Computed values

We ran r2SCAN + spin-orbit coupling on electrons in the conduction band of Ni3Sb4Zr3 (space group I-43d, No. 220) (remark: The undoped crystal's own electrons and holes change the coefficient by 10 μV/K or more up to 10¹⁹ per cm³ at 600 K and up to 10¹⁹ at 900 K, and the second set's often at heavier doping and lower temperature too. Those values hang on the gap, and on giving electrons and holes the same relaxation time. HSE06 gives these bands a gap of 0.55 eV) and found that its Seebeck coefficient α for a doping density of 1e+18/cm³ at 900 K is -171 μV/K, its Seebeck coefficient α for a doping density of 1e+19/cm³ at 900 K is -219 μV/K, its Seebeck coefficient α for a doping density of 1e+20/cm³ at 900 K is -220 μV/K and its Seebeck coefficient α for a doping density of 1e+21/cm³ at 900 K is -97 μV/K.
When electrons in BaAlSiH (space group P3m1) is calculated with r2SCAN + spin-orbit coupling (remark: The undoped crystal's own electrons and holes change the coefficient by 10 μV/K or more up to 10¹⁸ per cm³ at 900 K, and the second set's often at heavier doping and lower temperature too. Those values hang on the gap, and on giving electrons and holes the same relaxation time. r2SCAN usually makes a gap too narrow. HSE06 gives these bands a gap of 1.18 eV), the Seebeck coefficient α for a doping density of 1e+18/cm³ at 900 K is -531 μV/K, the Seebeck coefficient α for a doping density of 1e+19/cm³ at 900 K is -474 μV/K, the Seebeck coefficient α for a doping density of 1e+20/cm³ at 900 K is -280 μV/K and the Seebeck coefficient α for a doping density of 1e+21/cm³ at 900 K is -106 μV/K.
We ran HSE06 + spin-orbit coupling on electrons in the conduction band of O5V2 (space group C2/m, No. 12) and found that its Seebeck coefficient α for a doping density of 1e+18/cm³ at 900 K is -784 μV/K, its Seebeck coefficient α for a doping density of 1e+19/cm³ at 900 K is -586 μV/K, its Seebeck coefficient α for a doping density of 1e+20/cm³ at 900 K is -388 μV/K and its Seebeck coefficient α for a doping density of 1e+21/cm³ at 900 K is -193 μV/K.
When electrons in the conduction band of C14H28N2O12Zn (space group P-1, No. 2) is calculated with HSE06 + spin-orbit coupling (remark: The electrons are so heavy that they may hop rather than move in bands, which the calculation assumes), the Seebeck coefficient α for a doping density of 1e+18/cm³ at 900 K is -711 μV/K, the Seebeck coefficient α for a doping density of 1e+19/cm³ at 900 K is -512 μV/K, the Seebeck coefficient α for a doping density of 1e+20/cm³ at 900 K is -312 μV/K and the Seebeck coefficient α for a doping density of 1e+21/cm³ at 900 K is -93 μV/K.
We ran r2SCAN + spin-orbit coupling on holes in FGaO (space group P4_12_12, No. 92) and found that its Seebeck coefficient α for a doping density of 1e+18/cm³ at 900 K is 815 μV/K, its Seebeck coefficient α for a doping density of 1e+19/cm³ at 900 K is 616 μV/K, its Seebeck coefficient α for a doping density of 1e+20/cm³ at 900 K is 419 μV/K and its Seebeck coefficient α for a doping density of 1e+21/cm³ at 900 K is 226 μV/K.
We ran HSE06 + spin-orbit coupling on electrons in the conduction band of H2O6P2Zr (space group P-3, No. 147) and found that its Seebeck coefficient α for a doping density of 1e+18/cm³ at 900 K is -745 μV/K, its Seebeck coefficient α for a doping density of 1e+19/cm³ at 900 K is -548 μV/K, its Seebeck coefficient α for a doping density of 1e+20/cm³ at 900 K is -354 μV/K and its Seebeck coefficient α for a doping density of 1e+21/cm³ at 900 K is -190 μV/K.
When electrons in the conduction band of HKO (space group P2_1/c, No. 14) is calculated with r2SCAN + spin-orbit coupling, the Seebeck coefficient α for a doping density of 1e+18/cm³ at 900 K is -538 μV/K, the Seebeck coefficient α for a doping density of 1e+19/cm³ at 900 K is -341 μV/K and the Seebeck coefficient α for a doping density of 1e+20/cm³ at 900 K is -158 μV/K.
When holes in andalusite (Al2O5Si) is calculated with r2SCAN + spin-orbit coupling, the Seebeck coefficient α for a doping density of 1e+18/cm³ at 900 K is 817 μV/K, the Seebeck coefficient α for a doping density of 1e+19/cm³ at 900 K is 618 μV/K, the Seebeck coefficient α for a doping density of 1e+20/cm³ at 900 K is 420 μV/K and the Seebeck coefficient α for a doping density of 1e+21/cm³ at 900 K is 224 μV/K.
When electrons in the conduction band of Ag2GeHgSTe3 (space group Cm, No. 8) is calculated with r2SCAN + spin-orbit coupling (remark: The undoped crystal's own electrons and holes change the coefficient by 10 μV/K or more up to 10¹⁸ per cm³ at 600 K and up to 10¹⁹ at 900 K, and the second set's often at heavier doping and lower temperature too. Those values hang on the gap, and on giving electrons and holes the same relaxation time. r2SCAN usually makes a gap too narrow. HSE06 gives these bands a gap of 0.62 eV), the Seebeck coefficient α for a doping density of 1e+18/cm³ at 900 K is -153 μV/K, the Seebeck coefficient α for a doping density of 1e+19/cm³ at 900 K is -233 μV/K, the Seebeck coefficient α for a doping density of 1e+20/cm³ at 900 K is -185 μV/K and the Seebeck coefficient α for a doping density of 1e+21/cm³ at 900 K is -57 μV/K.
When holes in YTa3O9 (space group P21/m) is calculated with HSE06 + spin-orbit coupling, the Seebeck coefficient α for a doping density of 1e+18/cm³ at 900 K is 838 μV/K, the Seebeck coefficient α for a doping density of 1e+19/cm³ at 900 K is 639 μV/K, the Seebeck coefficient α for a doping density of 1e+20/cm³ at 900 K is 441 μV/K and the Seebeck coefficient α for a doping density of 1e+21/cm³ at 900 K is 243 μV/K.
We ran HSE06 + spin-orbit coupling on electrons in SiSeS (space group Ima2) and found that its Seebeck coefficient α for a doping density of 1e+18/cm³ at 900 K is -655 μV/K, its Seebeck coefficient α for a doping density of 1e+19/cm³ at 900 K is -457 μV/K, its Seebeck coefficient α for a doping density of 1e+20/cm³ at 900 K is -263 μV/K and its Seebeck coefficient α for a doping density of 1e+21/cm³ at 900 K is -102 μV/K.
When holes in wurtzite-stannite Cu2HgS4Si is calculated with r2SCAN + spin-orbit coupling (remark: The undoped crystal's own electrons and holes change the coefficient by 10 μV/K or more up to 10¹⁸ per cm³ at 600 K and up to 10¹⁹ at 900 K, and the second set's often at heavier doping and lower temperature too. Those values, of which some even have their sign reversed, hang on the gap, and on giving electrons and holes the same relaxation time. r2SCAN usually makes a gap too narrow. HSE06 gives these bands a gap of 1.64 eV), the Seebeck coefficient α for a doping density of 1e+18/cm³ at 900 K is -105 μV/K, the Seebeck coefficient α for a doping density of 1e+19/cm³ at 900 K is 511 μV/K, the Seebeck coefficient α for a doping density of 1e+20/cm³ at 900 K is 366 μV/K and the Seebeck coefficient α for a doping density of 1e+21/cm³ at 900 K is 186 μV/K.
When holes in full-Heusler AlFe2Nb (space group Fm-3m, No. 225) is calculated with r2SCAN + spin-orbit coupling (remark: The undoped crystal's own electrons and holes change the coefficient by 10 μV/K or more up to 10¹⁸ per cm³ at 600 K and up to 10²⁰ at 900 K, and the second set's often at heavier doping and lower temperature too. Those values hang on the gap, and on giving electrons and holes the same relaxation time), the Seebeck coefficient α for a doping density of 1e+18/cm³ at 900 K is 118 μV/K, the Seebeck coefficient α for a doping density of 1e+19/cm³ at 900 K is 230 μV/K, the Seebeck coefficient α for a doping density of 1e+20/cm³ at 900 K is 358 μV/K and the Seebeck coefficient α for a doping density of 1e+21/cm³ at 900 K is 208 μV/K.
When electrons in tetragonal scheelite BiVO4 (space group I41/a) is calculated with r2SCAN + spin-orbit coupling, the Seebeck coefficient α for a doping density of 1e+18/cm³ at 900 K is -780 μV/K, the Seebeck coefficient α for a doping density of 1e+19/cm³ at 900 K is -582 μV/K, the Seebeck coefficient α for a doping density of 1e+20/cm³ at 900 K is -384 μV/K and the Seebeck coefficient α for a doping density of 1e+21/cm³ at 900 K is -187 μV/K.
We ran HSE06 + spin-orbit coupling on electrons in alpha-Sn2P2O7 (space group P21/c) and found that its Seebeck coefficient α for a doping density of 1e+18/cm³ at 900 K is -689 μV/K, its Seebeck coefficient α for a doping density of 1e+19/cm³ at 900 K is -491 μV/K, its Seebeck coefficient α for a doping density of 1e+20/cm³ at 900 K is -296 μV/K and its Seebeck coefficient α for a doping density of 1e+21/cm³ at 900 K is -119 μV/K.
We ran r2SCAN + spin-orbit coupling on electrons in the conduction band of BaGa2Se4 (space group Cccm, No. 66) and found that its Seebeck coefficient α for a doping density of 1e+18/cm³ at 900 K is -517 μV/K, its Seebeck coefficient α for a doping density of 1e+19/cm³ at 900 K is -322 μV/K and its Seebeck coefficient α for a doping density of 1e+20/cm³ at 900 K is -150 μV/K.
When holes in TaMoN (space group P4/nmm) is calculated with HSE06 + spin-orbit coupling, the Seebeck coefficient α for a doping density of 1e+18/cm³ at 900 K is 9 μV/K, the Seebeck coefficient α for a doping density of 1e+19/cm³ at 900 K is 9 μV/K, the Seebeck coefficient α for a doping density of 1e+20/cm³ at 900 K is 8 μV/K and the Seebeck coefficient α for a doping density of 1e+21/cm³ at 900 K is 5 μV/K.
When holes in Br3CsPb (space group P4/mbm, No. 127) is calculated with HSE06 + spin-orbit coupling, the Seebeck coefficient α for a doping density of 1e+18/cm³ at 900 K is 443 μV/K, the Seebeck coefficient α for a doping density of 1e+19/cm³ at 900 K is 252 μV/K and the Seebeck coefficient α for a doping density of 1e+20/cm³ at 900 K is 107 μV/K.
When holes in CaCO3 (space group P321) is calculated with r2SCAN + spin-orbit coupling, the Seebeck coefficient α for a doping density of 1e+18/cm³ at 900 K is 862 μV/K, the Seebeck coefficient α for a doping density of 1e+19/cm³ at 900 K is 664 μV/K, the Seebeck coefficient α for a doping density of 1e+20/cm³ at 900 K is 465 μV/K and the Seebeck coefficient α for a doping density of 1e+21/cm³ at 900 K is 266 μV/K.
When holes in zinc-blende GaP is calculated with HSE06 + spin-orbit coupling, the Seebeck coefficient α for a doping density of 1e+18/cm³ at 900 K is 675 μV/K, the Seebeck coefficient α for a doping density of 1e+19/cm³ at 900 K is 477 μV/K, the Seebeck coefficient α for a doping density of 1e+20/cm³ at 900 K is 283 μV/K and the Seebeck coefficient α for a doping density of 1e+21/cm³ at 900 K is 114 μV/K.
When electrons in the conduction band of O6PdPt2Sr (space group Cmmm, No. 65) is calculated with HSE06 + spin-orbit coupling, the Seebeck coefficient α for a doping density of 1e+18/cm³ at 900 K is -704 μV/K, the Seebeck coefficient α for a doping density of 1e+19/cm³ at 900 K is -506 μV/K, the Seebeck coefficient α for a doping density of 1e+20/cm³ at 900 K is -311 μV/K and the Seebeck coefficient α for a doping density of 1e+21/cm³ at 900 K is -145 μV/K.
We ran HSE06 + spin-orbit coupling on electrons in the conduction band of magnesite (CMgO3) and found that its Seebeck coefficient α for a doping density of 1e+18/cm³ at 900 K is -712 μV/K, its Seebeck coefficient α for a doping density of 1e+19/cm³ at 900 K is -514 μV/K, its Seebeck coefficient α for a doping density of 1e+20/cm³ at 900 K is -318 μV/K and its Seebeck coefficient α for a doping density of 1e+21/cm³ at 900 K is -139 μV/K.
We ran HSE06 + spin-orbit coupling on electrons in the conduction band of BaO2Sr (space group P4/mmm, No. 123) and found that its Seebeck coefficient α for a doping density of 1e+18/cm³ at 900 K is -656 μV/K, its Seebeck coefficient α for a doping density of 1e+19/cm³ at 900 K is -458 μV/K, its Seebeck coefficient α for a doping density of 1e+20/cm³ at 900 K is -264 μV/K and its Seebeck coefficient α for a doping density of 1e+21/cm³ at 900 K is -99 μV/K.
When electrons in the conduction band of RuSi2 (space group Cmce, No. 64) is calculated with HSE06 + spin-orbit coupling, the Seebeck coefficient α for a doping density of 1e+18/cm³ at 900 K is -720 μV/K, the Seebeck coefficient α for a doping density of 1e+19/cm³ at 900 K is -547 μV/K, the Seebeck coefficient α for a doping density of 1e+20/cm³ at 900 K is -355 μV/K and the Seebeck coefficient α for a doping density of 1e+21/cm³ at 900 K is -191 μV/K.